crystal  symmetry  system  functional  result
Ge25Sn4  I-4  -  HSE06  calculated band gap 0.00 eV
BiScSe  P4/nmm  -  r2SCAN+rVV10  V/N 25.2 Å³/atom
PdF2  Pa-3  -  r2SCAN  shear modulus of elasticity 35 GPa; Young's modulus E 96 GPa
Nb6IrSi  P-4m2  -  r2SCAN  total magnetic moment per atom 0.00 Bohr magnetons per atom
CdNb6Si  F4132  -  r2SCAN  density ρ 8.23 g/cm3; formation energy with respect to competing phases 94 meV atom⁻¹; atomisation energy per atom 5.69 eV per atom; DOS at EF 1.08 per eV per atom
Al2Mg3O18Si6  Cccm  -  r2SCAN  ion-clamped dielectric constant (r²SCAN) 2.34
AsSbTe3(401) surface  C2/m  -  r2SCAN+rVV10  surface energy per unit area 0.22 J/m2
InSb2Se4Te2Tl3  P-3m1  -  r2SCAN  formation energy per atom -0.41 eV per atom
KNa8O3S9V3  P21  temperature: 300  r2SCAN  τ_4ph⁻¹/τ_tot⁻¹ for heat-carrying modes (r2SCAN-BTE, T = 300 K) 18.0 %; Λ50 at room temperature (phonon BTE, r2SCAN) 12.2 nm
Ca3Al2Cr3O12  Ia-3d  -  r2SCAN+U  shear modulus of elasticity 80 GPa; Young's modulus E 203 GPa
Ir4Ga8Si  Cmce  -  r2SCAN  calculated band gap 0.33 eV
Cu2SnSiS4  P3121  -  r2SCANh  high-frequency relative permittivity 7.36; min. optical phonon freq. (Γ point) 38 cm-1; wavenumber of the highest vibrational mode at the Brillouin zone center with TO–LO splitting 548 cm-1